* wurtzite ZnO (space group P6_3mc), vacancy on the O sublattice paired with H at an interstitial site (V_O–H_i), charge +1, atom: O with 4 Zn at 1.91 to 2.02 Å, 3.2 Å from the defect: HSE06 ΔSCF on r²SCAN geometries (remark: such values missed their lab check; the H fills the vacancy) core-level O 1s binding-energy shift (relative to the perfect crystal) 0.61 eV
* scission of surface-bound CH3CH(CH)NC(CH3)NCH(CH3)CH3 into surface-bound CH3CH(CH3)NC(CH3)N and CH3CHCH on the Al/Co termination of CoAl(110): harmonic transition-state theory on r²SCAN+rVV10//rev-vdW-DF2 (remark: the same calculation in rev-vdW-DF2 missed its lab check on barriers; the program warned about an electronic state; the slab's lower magnetic state isn't used) log10 of the forward rate constant in s⁻¹ (200 °C) 4.9, log10 of the forward rate constant in s⁻¹ (300 °C) 6.4, log10 of the forward rate constant in s⁻¹ (400 °C) 7.5, log10 of the backward rate constant in s⁻¹ (300 °C, per site at unit coverages) -0.3